First-principles data

Crystal; System; Functional; Remark; Total energy minus that of the AbBcA BaAcB stacking [meV per unit cell]; Vertical distance between the nearest atomic planes of adjacent layers [angstrom]
bilayer of α-In2Se3-type Ga2Te3 (fourfold side down) in AbBcA AcCbA stacking; sites lettered from the bottom, anions in capitals; optB86b-vdW; "not checked against measurements; rough, as the gap is nearly or fully closed; a layer's own planes slip at some shifts, so it may keep its form only by symmetry; sensitive to the choice of valence shells"; 110.64; 4.114